First-principles data

With GGA-PBEsol, we obtain for a neutral Ba interstitial in BaFe2Al9 (P6/mmm) (24-atom cell) a greatest distance moved by any host atom of 1.286 Å.

With r²SCAN, we obtain for the point defect B_i⁰ in Pd6AlBBi (P-6, #174) (periodic cell with 27 atoms) a greatest distance moved by any host atom of 0.860 Å.

With GGA-PBEsol, we obtain for a neutral H interstitial in LiHg3 (P63/mmc) (under +1.2% of biaxial strain in the (0001) plane, 24-atom cell) a greatest distance moved by any host atom of 0.083 Å.

With GGA-PBEsol, we obtain for the point defect H_i⁰ in ordered Ge0.5Si2.5C (Amm2, #38) (periodic cell with 32 atoms) a greatest distance moved by any host atom of 1.256 Å.

With r²SCAN, we obtain for the point defect Li_i⁰ in KSnAs (P63mc, #186) (periodic cell with 24 atoms) a greatest distance moved by any host atom of 0.234 Å.

Calculations on the point defect Al_i⁰ in InGaAlP3 (Imm2, #44) (periodic cell with 30 atoms) with GGA-PBE yield a greatest distance moved by any host atom of 0.164 Å.

Calculations on the point defect O_i⁰ in MgCd2Hg3S6 (Cm, #8) (periodic cell with 36 atoms) with r²SCAN yield a greatest distance moved by any host atom of 0.542 Å.

Calculations on the point defect S_i⁰ in NbSnS4 (P2/m, #10) (periodic cell with 24 atoms) with PBE+D3(BJ) yield a greatest distance moved by any host atom of 1.004 Å.

Calculations on the point defect Vac_O⁰ (next to 1 Ge) in Sn2GeSiO8 (I-4, #82) (periodic cell with 24 atoms) with GGA-PBE yield a greatest distance moved by any host atom of 0.312 Å.

With GGA-PBE, we obtain for a neutral O vacancy (site 1 of 2) in YSi2TaO8 (I-4m2) (36-atom cell) a greatest distance moved by any host atom of 0.168 Å.

Calculations on a neutral H interstitial in alpha-cristobalite SiO2 (P41212) (24-atom cell) with GGA-PBE yield a greatest distance moved by any host atom of 0.034 Å.

Calculations on the point defect O_i⁰ in β-MoB2 (periodic cell with 24 atoms) with GGA-PBEsol yield a greatest distance moved by any host atom of 0.344 Å.

With GGA-PBE, we obtain for the point defect O_i⁰ in NbVN2 (Pmm2, #25) (periodic cell with 32 atoms) a greatest distance moved by any host atom of 0.682 Å.

With PBE+D3(BJ), we obtain for the point defect Cl_i⁰ in demicheleite-(Cl) (BiSCl) (periodic cell with 24 atoms) a greatest distance moved by any host atom of 0.650 Å.

With GGA-PBEsol, we obtain for a neutral Hf interstitial in Hf2Zr2CN2 (R3m) (28-atom cell) a greatest distance moved by any host atom of 0.253 Å.

With GGA-PBE, we obtain for a neutral H interstitial in Ag (Fm-3m) (27-atom cell) a greatest distance moved by any host atom of 0.036 Å.

With GGA-PBE, we obtain for the point defect Y_i⁰ in YLuTa2O8 (C2, #5) (periodic cell with 24 atoms) a greatest distance moved by any host atom of 0.378 Å.

Calculations on the point defect H_i⁰ in YTi2Ga4 (I4/mmm, #139) (periodic cell with 28 atoms) with LDA yield a greatest distance moved by any host atom of 0.109 Å.

Calculations on the point defect Cd_i⁰ in PdCd3 (Pm-3m, #221) (periodic cell with 32 atoms) with GGA-PBEsol yield a greatest distance moved by any host atom of 0.542 Å.

With r²SCAN, we obtain for the point defect He_i⁰ in zinc-blende SiC (periodic cell with 54 atoms) a greatest distance moved by any host atom of 0.052 Å.

Calculations on the point defect Zr_i⁰ in ordered Zr0.5Ti0.5Se2 (P2/m, #10) (biaxially strained by +2.4% in the (100) plane, cell of 24 atoms) with PBE+D3(BJ) yield a greatest distance moved by any host atom of 0.171 Å.

With GGA-PBEsol, we obtain for the point defect Li_i⁰ in ZrPtSi (F-43m, #216) (periodic cell with 24 atoms) a greatest distance moved by any host atom of 0.071 Å.

With r²SCAN, we obtain for the point defect Li_i⁰ in Mg4SSe2Te (Cm, #8) (periodic cell with 32 atoms) a greatest distance moved by any host atom of 0.184 Å.

With GGA-PBEsol, we obtain for a neutral H interstitial in Sn4GeSi7 (Pm) (24-atom cell) a greatest distance moved by any host atom of 0.540 Å.

With GGA-PBEsol, we obtain for the point defect C_i⁰ in NiAl7 (C2/m, #12) (periodic cell with 32 atoms) a greatest distance moved by any host atom of 0.105 Å.

Calculations on a neutral P interstitial in cristobalite-type BPO4 (I-4) (30-atom cell) with r²SCAN yield a greatest distance moved by any host atom of 0.827 Å.

With r2SCAN+D3(BJ), we obtain for a neutral Se interstitial in Bi3Sb3Se4Te5 (P1) (30-atom cell) a greatest distance moved by any host atom of 1.240 Å.

Calculations on the point defect Cu_i⁰ in HgZnSeTe (R3m, #160) (periodic cell with 28 atoms) with GGA-PBEsol yield a greatest distance moved by any host atom of 0.180 Å.

With r²SCAN, we obtain for the point defect Ga_i⁰ in InGa2Al3N6 (Pm, #6) (periodic cell with 24 atoms) a greatest distance moved by any host atom of 1.372 Å.

With GGA-PBEsol, we obtain for the point defect O_i⁰ in Nb5CN4 (I4/m, #87) (periodic cell with 30 atoms) a greatest distance moved by any host atom of 0.464 Å.

Calculations on the point defect C_i⁰ in Hf4CN3 (I4/mmm, #139) (periodic cell with 32 atoms) with r²SCAN yield a greatest distance moved by any host atom of 1.404 Å.

With GGA-PBEsol, we obtain for the point defect Vac_N⁰ in chalcopyrite MgSiN2 (I-42d, #122) (periodic cell with 32 atoms) a greatest distance moved by any host atom of 0.134 Å.